Q: What does r2SCAN give for Mg5Al6O14 (space group R3)?
A: The mean atomic volume is 9.2 Å3/atom.

Q: What does r2SCAN give for orthorhombic CaAlSiO3N (space group Pnma, No. 62)?
A: The mean atomic volume is 9.2 Å3/atom.

Q: What does r2SCAN0 give for hexagonal LaAsO4 (space group P6_222, No. 180)?
A: The mean atomic volume is 17.5 Å3/atom.

Q: What does r2SCAN give for monoclinic Zr3Ta2O11 (space group C2, No. 5)?
A: The mean atomic volume is 14.2 Å3/atom.